Relaxed structures from a DFT study of interstitial Pt in B4C (Cm)

They can include metastable forms and reference structures, such as a clean host or a free molecule. Learned potentials proposed many of the starting structures, and made any amorphous part.

A periodic cell (B96C24Pt, charge +2), relaxed in HSE06 with forces of up to 0.45 eV/Å left:
121
Lattice="-4.8622 0 8.8409 -8.7521 -5.594 -0.0004 8.7521 -5.594 0.0004" pbc="T T T"
B 0.875 -9.76 0.507
B 0.834 -7.074 0.502
B -3.408 -6.9 0.491
B 5.243 -6.946 0.521
B -3.519 -4.215 0.515
B 5.361 -4.228 0.495
B 0.687 -4.149 0.474
B 0.799 -1.44 0.471
B -1.923 -9.278 1.343
B -1.953 -7.495 1.326
B -6.345 -6.379 1.309
B 2.177 -4.941 1.294
B -6.379 -4.657 1.343
B -2.041 -3.693 1.344
B -2.013 -1.898 1.343
B -0.543 -10.275 1.423
B 3.804 -7.483 1.427
B -4.746 -7.402 1.425
B 2.333 -6.592 1.362
B -0.582 -6.517 1.427
B -0.657 -4.715 1.435
B -4.955 -3.689 1.424
B 4.146 -3.557 1.435
B -0.594 -0.901 1.428
Pt 2.258 -2.976 1.474
B -3.32 -9.809 2.292
B 0.945 -9.767 2.267
B 0.895 -7.069 2.277
B 5.307 -6.956 2.269
B -3.337 -6.919 2.302
B -3.455 -4.204 2.27
B 0.873 -1.397 2.319
B 0.768 -4.23 2.351
B -2.449 -8.37 2.806
B 1.755 -5.667 2.813
B -6.93 -5.578 2.791
B -2.593 -2.788 2.788
B -0.047 -5.655 2.927
B -8.744 -5.57 2.911
B -4.376 -2.786 2.897
B -4.2 -8.345 2.96
C 1.072 -8.419 3.089
C -3.277 -5.562 3.11
C 5.456 -5.583 3.104
C 0.979 -2.789 3.228
B -0.239 -8.409 3.638
B -4.625 -5.564 3.59
B 4.106 -5.609 3.582
B -0.363 -2.803 3.684
C -1.576 -8.38 4.124
C -5.979 -5.593 4.066
C 2.748 -5.591 4.052
C -1.706 -2.795 4.102
C -5.044 -8.381 4.393
B 1.939 -8.394 4.408
B -11.181 -5.596 4.428
C -9.459 -5.591 4.397
B -2.433 -5.578 4.442
C -0.726 -5.597 4.419
C -5.094 -2.794 4.378
B -6.801 -8.39 4.461
B 2.802 -6.954 4.925
B -5.92 -6.95 4.934
B -5.948 -4.23 4.929
B 2.825 -4.237 4.93
B -1.56 -9.755 4.954
B -1.566 -7.019 4.966
B -1.582 -4.147 4.972
B -1.574 -1.435 4.956
B -4.414 -9.298 5.747
B -4.411 -7.492 5.75
B -4.446 -3.692 5.742
B -4.442 -1.894 5.737
B 1.353 -7.474 5.835
B -8.805 -6.503 5.764
B -0.065 -6.48 5.772
B -8.809 -4.703 5.754
B -0.059 -4.679 5.775
B -7.397 -3.702 5.838
B -2.998 -10.28 5.85
B -7.361 -7.476 5.862
B -3.006 -6.491 5.859
B -3.018 -4.673 5.868
B 1.388 -3.701 5.869
B -3.012 -0.906 5.859
B -1.485 -9.766 6.692
B -5.84 -6.967 6.673
B -1.492 -7.006 6.702
B 2.87 -6.96 6.665
B -5.881 -4.214 6.665
B -1.496 -4.152 6.716
B 2.906 -4.222 6.675
B -1.488 -1.425 6.694
B -5.032 -2.788 7.148
B -4.962 -8.397 7.184
B -9.367 -5.593 7.205
B -0.623 -5.578 7.222
B -6.722 -8.383 7.31
B -11.16 -5.595 7.316
B -2.427 -5.595 7.324
B -6.807 -2.789 7.305
C -1.352 -8.386 7.508
C -5.735 -5.596 7.484
C 3.026 -5.59 7.5
C -1.321 -2.773 7.532
B -7.086 -5.543 7.923
B -2.699 -8.404 7.962
B 1.674 -5.616 7.95
B -2.645 -2.838 8.148
C -4.11 -2.797 8.397
C -4.037 -8.415 8.485
C -8.402 -5.556 8.483
C 0.347 -5.588 8.499
B -9.066 -8.358 8.754
C -7.401 -8.372 8.791
B -0.496 -8.38 8.83
C -3.201 -5.671 8.79
C -11.888 -5.594 8.803
B -4.936 -5.635 8.826
B 3.865 -5.583 8.829
C -7.524 -2.786 8.811

A periodic cell (B96C24Pt, charge +1, net moment 1 μB), relaxed in HSE06 with forces of up to 0.17 eV/Å left:
121
Lattice="-4.8622 0 8.8409 -8.7521 -5.594 -0.0004 8.7521 -5.594 0.0004" pbc="T T T"
B 0.847 -9.726 0.517
B 0.849 -7.055 0.516
B 5.248 -6.957 0.521
B -3.426 -6.934 0.472
B 5.331 -4.255 0.471
B -3.502 -4.23 0.52
B 0.81 -4.181 0.494
B 0.811 -1.412 0.494
B -1.967 -9.277 1.335
B -1.968 -7.505 1.333
B -6.359 -6.291 1.311
B 2.392 -4.901 1.307
B -2.009 -3.697 1.343
B -2.008 -1.899 1.342
B -0.578 -10.254 1.422
B 3.81 -7.498 1.435
B -4.807 -7.099 1.374
B 2.348 -6.596 1.371
B -0.578 -6.523 1.422
B -0.599 -4.704 1.425
B -6.405 -4.594 1.367
B 3.95 -4.09 1.369
B -4.943 -3.688 1.437
B -0.599 -0.886 1.427
Pt 2.498 -2.8 1.658
B 0.902 -9.729 2.279
B 0.901 -7.05 2.277
B 5.319 -6.966 2.275
B -7.895 -6.938 2.309
B -3.372 -6.94 2.283
B -3.432 -4.219 2.273
B 0.856 -4.246 2.308
B 5.382 -4.245 2.281
B -2.541 -8.389 2.787
B 1.776 -5.653 2.805
B -6.976 -5.533 2.806
B -2.572 -2.796 2.792
B -4.299 -8.389 2.923
B -0.016 -5.637 2.917
B -8.767 -5.549 2.917
B -4.355 -2.796 2.904
C 1.051 -8.389 3.117
C -3.273 -5.578 3.114
C 5.479 -5.606 3.115
C 1.034 -2.792 3.161
B -4.637 -5.595 3.548
B -0.283 -8.391 3.609
B 4.115 -5.592 3.552
B -0.33 -2.799 3.559
C -1.624 -8.391 4.095
C -5.986 -5.589 4.058
C 2.765 -5.596 4.058
C -1.645 -2.796 4.095
C -5.058 -8.389 4.406
B 1.945 -8.391 4.417
B -11.18 -5.6 4.437
C -9.468 -5.58 4.408
B -2.428 -5.589 4.437
C -0.717 -5.605 4.408
C -5.082 -2.796 4.388
B -6.819 -8.39 4.464
B 2.818 -6.955 4.932
B -5.936 -6.949 4.935
B -5.932 -4.231 4.931
B 2.818 -4.237 4.933
B -1.573 -9.748 4.955
B -1.57 -7.033 4.954
B -1.566 -4.158 4.958
B -1.563 -1.435 4.957
B -4.428 -9.292 5.759
B -4.428 -7.492 5.758
B 1.37 -7.48 5.844
B -8.811 -6.491 5.769
B -0.062 -6.498 5.762
B -8.814 -4.691 5.761
B -0.059 -4.699 5.768
B -7.383 -3.705 5.845
B -4.431 -3.697 5.752
B -4.43 -1.899 5.75
B -3.007 -10.28 5.856
B -7.382 -7.476 5.86
B -3.007 -6.5 5.857
B -3.007 -4.684 5.86
B 1.371 -3.708 5.863
B -3.007 -0.907 5.862
B -1.494 -9.761 6.698
B -5.861 -6.967 6.679
B -1.494 -7.019 6.695
B 2.889 -6.965 6.676
B -5.864 -4.22 6.675
B -1.492 -4.171 6.703
B 2.892 -4.218 6.678
B -1.49 -1.422 6.702
B -4.991 -8.389 7.196
B -9.369 -5.586 7.209
B -0.617 -5.599 7.21
B -5.006 -2.796 7.178
B -6.77 -8.39 7.317
B -11.17 -5.585 7.324
B -2.417 -5.602 7.324
B -6.791 -2.796 7.316
C -1.356 -8.39 7.523
C -5.716 -5.6 7.495
C 3.038 -5.585 7.494
C -1.352 -2.795 7.522
B -7.066 -5.556 7.935
B 1.689 -5.633 7.934
B -2.707 -8.39 7.977
B -2.685 -2.795 8.076
C -4.052 -8.391 8.482
C -8.389 -5.561 8.469
C 0.366 -5.627 8.467
C -4.088 -2.794 8.463
B -4.885 -11.159 8.827
B -9.226 -8.393 8.836
C -7.472 -8.39 8.809
C -11.922 -5.564 8.803
B -4.885 -5.623 8.826
C -3.172 -5.622 8.8
B -9.236 -2.798 8.839
C -7.511 -2.795 8.817

A periodic cell (B96C24Pt), relaxed in HSE06:
121
Lattice="-4.8622 0 8.8409 -8.7521 -5.594 -0.0004 8.7521 -5.594 0.0004" pbc="T T T"
B 0.843 -9.728 0.518
B 0.846 -7.052 0.518
B 5.243 -6.955 0.519
B -3.427 -6.942 0.478
B -3.507 -4.233 0.518
B 0.794 -4.158 0.499
B 5.331 -4.246 0.477
B 0.796 -1.43 0.499
B -1.965 -9.279 1.339
B -1.967 -7.502 1.336
B -6.312 -6.285 1.307
B 2.451 -4.91 1.302
B -2.016 -3.696 1.343
B -2.016 -1.899 1.342
B -0.579 -10.26 1.423
B 3.801 -7.498 1.43
B -4.805 -7.159 1.39
B 2.336 -6.596 1.362
B -0.58 -6.517 1.424
B -0.605 -4.699 1.433
B -6.415 -4.595 1.359
B 3.953 -4.033 1.388
B -4.951 -3.689 1.431
B -0.605 -0.89 1.435
Pt 2.372 -2.804 1.544
B 0.902 -9.735 2.274
B 0.902 -7.045 2.274
B 5.31 -6.965 2.271
B -3.376 -6.94 2.283
B -3.441 -4.221 2.269
B 0.842 -4.225 2.328
B 5.379 -4.247 2.283
B 0.845 -1.364 2.326
B -2.536 -8.389 2.788
B 1.779 -5.641 2.793
B -6.974 -5.544 2.794
B -2.586 -2.796 2.79
B -4.314 -8.39 2.885
B -8.764 -5.557 2.916
B -0.011 -5.629 2.917
B -4.364 -2.796 2.896
C 1.05 -8.39 3.11
C -3.265 -5.579 3.116
C 5.488 -5.607 3.118
C 0.997 -2.793 3.221
B -4.639 -5.615 3.51
B 4.113 -5.571 3.51
B -0.284 -8.392 3.601
B -0.346 -2.798 3.633
C -5.982 -5.59 4.048
C 2.77 -5.594 4.048
C -1.62 -8.391 4.1
C -1.682 -2.796 4.101
C -5.064 -8.388 4.389
B 1.942 -8.391 4.411
C -9.465 -5.584 4.41
B -2.425 -5.583 4.44
C -0.714 -5.601 4.409
C -5.086 -2.795 4.38
B -2.425 -0.011 4.441
B -6.81 -8.39 4.469
B 2.818 -6.953 4.922
B -5.929 -6.949 4.93
B -5.932 -4.233 4.922
B 2.824 -4.237 4.929
B -1.569 -9.752 4.955
B -1.566 -7.028 4.954
B -1.573 -4.153 4.968
B -1.57 -1.44 4.968
B -4.42 -9.292 5.748
B -4.419 -7.492 5.746
B -4.433 -3.696 5.746
B -4.433 -1.9 5.744
B 1.367 -7.477 5.836
B -8.811 -6.5 5.774
B -0.06 -6.492 5.761
B -8.813 -4.697 5.759
B -0.059 -4.689 5.773
B -7.385 -3.707 5.837
B -3.003 -10.283 5.854
B -7.369 -7.477 5.868
B -3.002 -6.498 5.855
B -3.008 -4.683 5.866
B 1.383 -3.706 5.87
B -3.008 -0.909 5.868
B -1.492 -9.766 6.697
B -5.848 -6.965 6.676
B -1.491 -7.015 6.695
B 2.885 -6.965 6.667
B -5.868 -4.22 6.667
B -1.495 -4.159 6.715
B 2.905 -4.22 6.675
B -1.493 -1.434 6.715
B -4.975 -8.389 7.185
B -9.368 -5.593 7.21
B -0.615 -5.593 7.21
B -5.013 -2.795 7.16
B -6.746 -8.39 7.319
B -11.169 -5.587 7.327
B -2.416 -5.601 7.327
B -6.794 -2.796 7.305
C -1.359 -8.39 7.519
C -5.712 -5.596 7.497
C 3.042 -5.588 7.495
C -1.352 -2.796 7.54
B -7.061 -5.562 7.941
B 1.693 -5.628 7.939
B -2.706 -8.388 7.982
B -2.644 -2.796 8.244
C -4.109 -2.793 8.423
C -4.052 -8.389 8.483
C -8.387 -5.566 8.471
C 0.368 -5.621 8.47
B -4.879 -11.169 8.832
B -9.161 -8.394 8.816
C -7.447 -8.39 8.8
B -0.487 -8.392 8.836
C -11.913 -5.562 8.81
B -4.877 -5.61 8.832
C -3.159 -5.624 8.81
C -7.516 -2.795 8.813

A periodic cell (B96C24Pt, charge -1, net moment 1 μB), relaxed in HSE06 with forces of up to 0.11 eV/Å left:
121
Lattice="-4.8622 0 8.8409 -8.7521 -5.594 -0.0004 8.7521 -5.594 0.0004" pbc="T T T"
B 4.367 -8.392 0.011
B 4.36 -2.802 0.01
B 0.828 -9.725 0.516
B 0.833 -7.054 0.516
B 5.246 -6.964 0.526
B -3.445 -6.914 0.536
B 5.31 -4.273 0.536
B -3.503 -4.223 0.525
B 0.789 -4.165 0.496
B 0.787 -1.425 0.495
B -1.97 -9.277 1.335
B -1.97 -7.501 1.333
B -6.445 -6.29 1.336
B 2.316 -4.899 1.338
B -2.012 -3.692 1.331
B -2.013 -1.901 1.329
B -0.595 -10.259 1.418
B 2.313 -6.604 1.366
B -0.593 -6.518 1.42
B -0.609 -4.698 1.424
B -6.44 -4.586 1.363
B -0.612 -0.889 1.426
B 3.801 -7.493 1.451
B -4.951 -3.693 1.452
Pt 2.704 -2.796 1.462
B -4.806 -6.847 1.614
B 3.951 -4.334 1.615
B -3.29 -9.891 2.334
B 0.876 -9.735 2.279
B 0.878 -7.044 2.277
B 5.332 -6.956 2.286
B -3.292 -6.888 2.334
B -3.417 -4.228 2.284
B 0.879 -4.222 2.284
B 0.876 -1.366 2.282
B -2.521 -8.39 2.803
B 1.739 -5.647 2.829
B -7.014 -5.537 2.828
B -2.563 -2.795 2.791
B -8.783 -5.564 2.919
B -0.03 -5.622 2.92
B -4.344 -2.796 2.907
B -4.279 -8.39 2.983
C 1.053 -8.389 3.109
B -4.661 -5.821 3.111
C -3.199 -5.551 3.143
C 5.551 -5.633 3.145
B 4.089 -5.369 3.113
C 1.053 -2.794 3.12
B -0.269 -8.39 3.624
B -0.29 -2.797 3.592
C -5.921 -5.608 3.984
C 2.831 -5.581 3.987
C -1.607 -8.391 4.116
C -1.623 -2.795 4.097
B -6.805 -8.39 4.438
C -5.052 -8.39 4.43
C -9.473 -5.586 4.424
C -0.719 -5.598 4.424
B -6.778 -2.798 4.397
C -5.061 -2.796 4.377
B -2.437 -5.568 4.466
B -2.437 -0.028 4.466
B -5.927 -6.932 4.907
B 2.861 -6.924 4.88
B -5.888 -4.265 4.878
B 2.827 -4.254 4.907
B -1.572 -9.758 4.97
B -1.569 -7.023 4.967
B -1.559 -4.154 4.976
B -1.556 -1.44 4.976
B -4.424 -3.698 5.746
B -4.425 -1.899 5.743
B -4.44 -9.297 5.775
B -7.38 -7.475 5.84
B -4.439 -7.489 5.773
B 1.39 -7.474 5.81
B -8.809 -6.491 5.778
B -0.053 -6.496 5.767
B -8.807 -4.693 5.765
B -0.055 -4.699 5.776
B -7.363 -3.713 5.811
B 1.373 -3.71 5.841
B -3.012 -10.286 5.87
B -3.01 -6.496 5.871
B -3.004 -4.676 5.877
B -3.004 -0.916 5.879
B 2.889 -6.963 6.647
B -5.863 -4.226 6.646
B -1.493 -9.766 6.708
B -5.88 -6.964 6.674
B -1.491 -7.016 6.705
B -1.488 -4.166 6.72
B 2.872 -4.223 6.673
B -1.487 -1.427 6.719
B -5.023 -8.39 7.202
B -9.366 -5.589 7.221
B -0.612 -5.597 7.221
B -5.016 -2.796 7.158
B -6.816 -8.392 7.315
B -11.17 -5.589 7.336
B -2.416 -5.599 7.336
B -6.794 -2.797 7.283
C -1.373 -8.39 7.537
C -5.734 -5.593 7.491
C 3.016 -5.594 7.49
C -1.365 -2.796 7.533
B -2.729 -8.39 7.983
B -7.072 -5.569 7.974
B 1.68 -5.62 7.974
B -2.67 -2.794 8.21
C -4.119 -2.794 8.442
C -4.078 -8.389 8.481
C -8.4 -5.559 8.489
C 0.353 -5.627 8.489
C -7.562 -8.39 8.84
B -4.898 -5.615 8.826
C -3.179 -5.633 8.811
B 3.851 -5.572 8.825
C -11.936 -5.549 8.81
C -7.515 -2.795 8.803

A periodic cell (B96C24Pt, charge -2), relaxed in HSE06 with forces of up to 0.13 eV/Å left:
121
Lattice="-4.8622 0 8.8409 -8.7521 -5.594 -0.0004 8.7521 -5.594 0.0004" pbc="T T T"
B 4.359 -8.391 0.019
B 0.825 -9.732 0.514
B 0.831 -7.047 0.514
B 5.241 -6.966 0.529
B -3.507 -4.219 0.529
B 0.767 -4.16 0.495
B 0.765 -1.43 0.493
B -3.44 -6.903 0.557
B 5.311 -4.284 0.559
B -1.966 -9.288 1.339
B -1.966 -7.491 1.339
B -6.496 -6.336 1.322
B 2.264 -4.85 1.326
B -2.017 -3.693 1.327
B -2.018 -1.901 1.324
B -0.595 -10.26 1.417
B 2.311 -6.576 1.357
B -0.593 -6.517 1.42
B -0.622 -4.705 1.422
B -6.441 -4.613 1.354
Pt 2.88 -2.792 1.391
B -0.625 -0.884 1.423
B 3.794 -7.488 1.453
B -4.958 -3.696 1.454
B -4.807 -6.727 1.676
B 3.947 -4.446 1.686
B 0.881 -9.743 2.275
B 0.883 -7.035 2.274
B 5.339 -6.952 2.292
B -3.271 -6.892 2.35
B -3.41 -4.233 2.29
B 0.871 -4.215 2.274
B 0.869 -1.373 2.271
B -3.268 -9.889 2.351
B -2.491 -8.391 2.788
B 1.735 -5.635 2.831
B -7.018 -5.549 2.829
B -2.56 -2.795 2.79
B -8.784 -5.567 2.919
B -0.031 -5.619 2.92
B -4.346 -2.796 2.909
B -4.249 -8.394 2.992
C 1.061 -8.389 3.099
B -4.667 -5.796 3.071
C -3.18 -5.548 3.149
B 4.083 -5.393 3.075
C 1.064 -2.795 3.09
C 5.569 -5.637 3.152
B -0.26 -8.39 3.618
B -0.276 -2.796 3.58
C -5.921 -5.603 3.986
C 2.83 -5.588 3.99
C -1.593 -8.392 4.12
C -1.61 -2.796 4.094
B -6.797 -8.39 4.419
C -5.038 -8.391 4.432
C -9.473 -5.585 4.427
C -0.719 -5.6 4.428
B -6.781 -2.799 4.398
C -5.063 -2.796 4.382
B -2.438 -5.565 4.471
B -2.439 -0.031 4.471
B -5.923 -6.931 4.901
B 2.854 -6.923 4.883
B -5.894 -4.267 4.881
B 2.831 -4.256 4.901
B -1.571 -9.759 4.971
B -1.568 -7.023 4.968
B -1.555 -4.155 4.975
B -1.552 -1.438 4.975
B -4.428 -3.698 5.749
B -4.429 -1.9 5.747
B -4.442 -9.297 5.777
B -7.379 -7.477 5.83
B -4.441 -7.489 5.774
B 1.386 -7.477 5.813
B -8.809 -6.491 5.779
B -0.055 -6.496 5.772
B -8.808 -4.694 5.769
B -0.055 -4.701 5.776
B -7.366 -3.712 5.814
B 1.374 -3.71 5.829
B -3.013 -10.286 5.871
B -3.012 -6.495 5.872
B -3.005 -4.675 5.877
B -3.005 -0.918 5.879
B -5.868 -4.226 6.648
B -1.497 -9.768 6.71
B -5.884 -6.965 6.672
B -1.495 -7.014 6.708
B 2.883 -6.963 6.651
B -1.492 -4.164 6.713
B 2.866 -4.222 6.671
B -1.491 -1.429 6.713
B -5.026 -8.391 7.202
B -9.371 -5.59 7.224
B -0.618 -5.595 7.223
B -5.015 -2.797 7.164
B -6.818 -8.393 7.309
B -11.176 -5.594 7.334
B -2.422 -5.594 7.335
B -6.796 -2.798 7.284
C -1.379 -8.391 7.54
C -5.75 -5.595 7.491
C 2.998 -5.592 7.491
C -1.372 -2.797 7.509
B -2.733 -8.39 7.99
B -7.079 -5.582 8.001
B 1.672 -5.602 8.005
B -2.654 -2.794 8.267
C -4.122 -2.796 8.449
C -4.083 -8.389 8.483
C -8.412 -5.553 8.493
C 0.339 -5.631 8.495
C -7.569 -8.39 8.835
C -11.95 -5.555 8.805
B -4.91 -5.614 8.825
C -3.192 -5.626 8.808
B 3.839 -5.574 8.824
C -7.519 -2.795 8.804
B -0.442 -2.801 8.773

A periodic cell (B96C24Pt, charge +4), relaxed in HSE06 with forces of up to 0.23 eV/Å left:
121
Lattice="-4.8622 0 8.8409 -8.7521 -5.594 -0.0004 8.7521 -5.594 0.0004" pbc="T T T"
B 2.546 -2.635 0.111
B 0.838 -9.745 0.483
B 0.847 -7.036 0.485
B 5.251 -6.981 0.508
B -3.504 -6.945 0.482
B -3.511 -4.252 0.494
B 5.237 -4.257 0.496
B 0.812 -4.206 0.518
B 0.855 -1.421 0.485
B -2.031 -9.303 1.321
B -2.025 -7.492 1.315
B -6.435 -6.489 1.257
B 2.358 -6.512 1.321
B -6.392 -4.689 1.286
B 2.311 -4.714 1.295
B -2.029 -3.714 1.34
B -2.019 -1.922 1.34
B -0.602 -10.297 1.395
B -4.962 -7.494 1.365
B 3.787 -7.483 1.357
B -0.605 -6.499 1.391
B -0.618 -4.698 1.411
B -4.966 -3.722 1.366
B 3.755 -3.688 1.364
B -0.603 -0.926 1.396
B 0.919 -9.771 2.228
B 0.908 -7.01 2.225
B 5.289 -6.976 2.246
B -3.471 -4.226 2.248
B 0.905 -1.428 2.241
B -3.453 -6.951 2.258
B 0.9 -4.177 2.256
B 5.282 -4.231 2.252
B -6.955 -5.603 2.745
B -2.621 -8.389 2.774
B 1.796 -5.59 2.761
B -4.449 -2.786 2.794
B -2.604 -2.812 2.791
B -4.403 -8.383 2.877
B -8.752 -5.607 2.866
B 0.003 -5.598 2.877
C 0.951 -8.384 3.018
C -3.311 -5.588 3.112
C 5.411 -5.598 3.069
C 1.045 -2.796 3.061
B -0.384 -8.386 3.499
B -4.67 -5.597 3.542
B 4.068 -5.6 3.557
B -0.303 -2.799 3.553
C -6.017 -5.595 4.04
C -1.688 -8.387 4.07
C 2.722 -5.561 4.052
C -5.367 -2.766 4.118
C -1.641 -2.819 4.097
B 1.786 -8.347 4.338
C -5.106 -8.369 4.361
C -9.476 -5.607 4.363
B -2.402 -5.609 4.423
C -0.682 -5.604 4.389
B 6.302 -5.587 4.381
B 1.92 -2.788 4.388
B -6.092 -4.187 4.776
B -1.572 -9.753 4.912
B -1.562 -7.05 4.943
B -5.962 -6.944 4.912
B 2.75 -6.943 4.866
B 2.812 -4.209 4.909
B -1.583 -1.435 4.92
B -1.464 -4.188 4.962
Pt -4.146 -3.562 5.554
B -4.431 -9.259 5.724
B -4.438 -7.471 5.742
B -8.83 -6.511 5.737
B -8.822 -4.712 5.735
B -3.006 -10.235 5.823
B -7.4 -7.476 5.826
B 1.339 -7.489 5.825
B -0.044 -6.517 5.759
B 0.037 -4.733 5.765
B -7.415 -3.704 5.811
B 1.396 -3.691 5.834
B -2.978 -6.534 5.884
B -4.507 -1.54 5.872
B -2.996 -0.826 5.855
B -2.722 -4.824 6.021
B -5.854 -9.78 6.652
B -1.486 -9.766 6.667
B -1.441 -7.064 6.7
B -5.883 -6.951 6.657
B 2.812 -6.921 6.686
B -5.901 -4.198 6.667
B -1.523 -1.405 6.675
B -1.32 -4.231 6.759
B -4.989 -8.369 7.179
B -0.517 -5.655 7.231
B -9.374 -5.594 7.19
B -6.779 -8.377 7.296
B -11.163 -5.566 7.304
B -2.962 -3.205 7.272
B -6.824 -2.796 7.318
B -5.02 -2.706 7.303
B -2.301 -5.679 7.409
C -5.725 -5.551 7.444
C -1.348 -8.421 7.497
C 3.02 -5.54 7.473
C -1.458 -2.783 7.535
B -7.081 -5.607 7.923
B -2.699 -8.408 7.971
B 1.699 -5.581 7.986
C -4.047 -8.388 8.466
C -8.412 -5.604 8.464
C 0.379 -5.619 8.522
C -3.929 -2.85 8.511
C -7.493 -8.395 8.791
C -11.918 -5.565 8.766
B -4.898 -5.602 8.797
C -3.143 -5.621 8.815
B 3.864 -5.587 8.794
B -9.238 -2.819 8.803
C -7.525 -2.813 8.807
B -0.436 -2.81 8.776

A periodic cell (B96C24Pt, charge -4), relaxed in HSE06 with forces of up to 0.13 eV/Å left:
121
Lattice="-4.8622 0 8.8409 -8.7521 -5.594 -0.0004 8.7521 -5.594 0.0004" pbc="T T T"
B 0.841 -9.788 0.525
B 0.894 -7.061 0.477
B -3.492 -6.925 0.502
B 5.218 -6.9 0.481
B -3.618 -4.187 0.505
B 0.836 -4.168 0.52
B 5.259 -4.236 0.48
B 0.846 -1.438 0.539
B -0.752 -4.684 0.965
B -2.105 -3.618 1.209
B -2.011 -9.309 1.331
B -2 -7.536 1.312
B 2.396 -6.496 1.283
B -6.413 -4.713 1.345
B 2.342 -4.693 1.317
B -2.034 -1.863 1.332
B -0.59 -10.293 1.441
B -4.959 -7.489 1.402
B 3.793 -7.44 1.392
B -0.542 -6.561 1.381
B -6.4 -6.516 1.366
B -5.023 -3.651 1.405
B 3.791 -3.698 1.392
B -0.595 -0.913 1.443
B 1.039 -7.132 2.2
B -3.466 -6.997 2.224
B -3.539 -4.156 2.22
B 5.297 -4.207 2.24
B 5.282 -6.931 2.254
B -7.824 -4.198 2.295
B 0.925 -4.22 2.339
B 0.898 -1.475 2.321
B -2.558 -8.406 2.774
B -6.917 -5.618 2.807
B 1.911 -5.633 2.759
B -2.608 -2.723 2.804
B -4.367 -8.392 2.873
B -8.733 -5.603 2.916
C -3.431 -5.602 2.94
Pt -1.337 -4.965 2.872
B -4.392 -2.764 2.887
C 1.069 -8.459 3.094
C 5.468 -5.565 3.087
B 0.323 -5.957 3.189
C 0.967 -2.857 3.163
B 4.147 -5.575 3.595
B -0.199 -7.993 3.826
B -4.519 -5.528 3.846
B -0.385 -3.261 3.785
C -1.658 -8.416 4.057
C -5.961 -5.579 4.113
C 2.819 -5.6 4.099
C -1.702 -2.649 4.117
B -2.421 -11.148 4.431
C -5.089 -8.393 4.381
C -9.443 -5.555 4.408
B -6.789 -2.804 4.398
C -5.083 -2.785 4.403
B 1.916 -2.802 4.422
C -0.119 -6.611 4.505
B -2.698 -5.57 4.474
B -1.569 -9.714 4.924
B -5.931 -6.956 4.94
B -1.674 -7.013 4.857
B 2.806 -4.22 4.944
B -1.548 -1.355 4.948
B 2.862 -6.967 4.96
B -5.949 -4.22 4.969
B -1.612 -4.051 4.964
B -4.437 -9.292 5.758
B -4.429 -7.512 5.762
B -8.782 -6.448 5.766
B -8.799 -4.647 5.761
B -3.068 -4.631 5.85
B -4.443 -3.671 5.786
B -4.38 -1.896 5.78
B -2.993 -10.257 5.86
B -7.359 -7.45 5.851
B -3 -6.504 5.864
B -0.095 -4.496 5.863
B -7.372 -3.657 5.861
B 1.37 -3.633 5.908
B -2.973 -0.864 5.872
B 1.47 -7.443 5.96
B 0.173 -6.293 5.997
B -1.476 -9.73 6.689
B -10.21 -6.95 6.698
B -5.862 -6.969 6.668
B -1.458 -6.951 6.669
B -5.863 -4.218 6.712
B 2.884 -4.23 6.688
B -1.529 -4.096 6.719
B -5.752 -1.377 6.706
B -4.99 -8.403 7.198
B -9.288 -5.546 7.221
B -4.948 -2.799 7.221
B -6.765 -8.369 7.323
B -11.142 -5.562 7.341
B -2.454 -5.548 7.309
B -0.705 -5.496 7.257
B -6.745 -2.792 7.344
C -5.704 -5.633 7.439
C -1.364 -8.339 7.49
B 1.412 -5.77 7.469
C 2.929 -5.609 7.492
C -1.361 -2.706 7.532
B -2.703 -8.371 7.951
B -2.691 -2.797 7.992
B -6.812 -5.34 8.375
C -4.03 -8.436 8.477
C 0.308 -5.562 8.474
C -8.322 -5.528 8.516
C -4.021 -2.798 8.514
B -4.812 -5.662 8.719
B -9.229 -8.369 8.824
C -7.506 -8.393 8.799
B -0.536 -8.337 8.817
C -11.916 -5.603 8.823
C -3.103 -5.594 8.799
B 3.784 -5.603 8.837
C -7.572 -2.703 8.783
